formula; space group; method; remark; result
SiS₂ (silicon disulfide); P4₂/nmc; r2SCAN+D3(BJ); -; maximum phonon frequency at Γ (simulation cell) 653.7 1/cm
EuSn₂; P3̄m1; PET-OMat-S (machine-learned potential); -; maximum phonon frequency at Γ (simulation cell) 146.3 1/cm
Sr2BrClI2; Cm; r2SCAN+rVV10; -; maximum phonon frequency at Γ (simulation cell) 178.4 1/cm
Ag₂HgSnS₄; I4̄2m; LDA; -; maximum phonon frequency at Γ (simulation cell) 328.6 1/cm
rock-salt PbSe; Fm-3m; PBEsol; -; maximum phonon frequency at Γ (simulation cell) 148.0 1/cm
In3SbS2; Fmmm; PET-OMAD-S (machine-learned potential); -; maximum phonon frequency at Γ (simulation cell) 235.3 1/cm
SrCu₅; F4̄3m; MACE-MPA-0 (machine-learned potential); -; maximum phonon frequency at Γ (simulation cell) 226.1 1/cm
ZrSn₃O₈; I4̄2m; r2SCAN; -; maximum phonon frequency at Γ (simulation cell) 737.0 1/cm
Bi₃SbTe₆; Cm; rVV10; -; "maximum phonon frequency at Γ (simulation cell) 144.2 1/cm; ΔE_mix vs. P3̄m1 Sb₂Te₃ and P3̄m1 Bi₂Te₃ 0.94 meV/atom"
SiO₂ (silica); Ama2; rigid-ion Morse (force field); doubtful; maximum phonon frequency at Γ (simulation cell) 1134 1/cm
Li₂Ag₂SeS; Pm; r2SCAN; -; "maximum phonon frequency at Γ (simulation cell) 403.3 1/cm; ΔE_mix vs. Pmn21 LiAgS and Pmn21 LiAgSe 3.362 meV/atom"
SiGe2; Cm; PBEsol; -; maximum phonon frequency at Γ (simulation cell) 400.9 1/cm